Calculated properties

Q: What does revTPSS give for tetragonal ordered In0.5Al0.5P [#115]?
A: The directionally averaged hole effective mass (harmonic mean) is 0.262 m0.

Q: What does RPBE give for orthorhombic AgLiO6Ta2 [#65] (external pressure of 3 GPa)?
A: The directionally averaged hole effective mass (harmonic mean) is 0.895 m0.

Q: What does PBE+D2 give for orthorhombic SiS2 [Ibam]?
A: The directionally averaged hole effective mass (harmonic mean) is 1.531 m0.

Task: estimate the BLYP result for orthorhombic BaCaO6Zr2 [#38] (remark: doubtful).
Answer: directionally averaged hole effective mass (harmonic mean) 1.892 m0

Q: What does DFT-PBEsol give for orthorhombic Cl3CsCu2 [#63] ((001) in-plane biaxial strain of +4.5%) (remark: doubtful)?
A: The directionally averaged hole effective mass (harmonic mean) is 3.790 m0.

Q: What does DFT (LDA) give for rhombohedral AsLi2O6Ta [#146]?
A: The directionally averaged hole effective mass (harmonic mean) is 2.157 m0.

Q: What does DFT-PBEsol give for HfSnZr2O6Se2 [Fmm2]?
A: The directionally averaged hole effective mass (harmonic mean) is 0.719 m0.

Task: estimate the DFT-r2SCAN result for tetragonal BaCdFP [#129].
Answer: directionally averaged hole effective mass (harmonic mean) 0.499 m0

Task: estimate the DFT-PBE result for SrPbTi2O6 [Fm-3m] (-0.75% uniaxial strain along [111]) (remark: doubtful).
Answer: directionally averaged hole effective mass (harmonic mean) 1.422 m0

Experiment gives unstrained Te (P3121) a hole mass of 0.19 m_e.
Task: estimate the WC result for Te-I (+2% biaxial (0001) strain at constant perpendicular cell length) (remark: doubtful: the gap is so narrow that the bands may be inverted).
Answer: directionally averaged hole effective mass (harmonic mean) 0.147 m0

Task: estimate the revPBE result for tetragonal O6PbSnZr2 [#123] (remark: doubtful).
Answer: directionally averaged hole effective mass (harmonic mean) 0.478 m0

Q: What does GLLB-SC give for trigonal ordered Ga0.5Al0.5N [#156] ((0001) in-plane biaxial strain of +1%)?
A: The directionally averaged hole effective mass (harmonic mean) is 0.598 m0.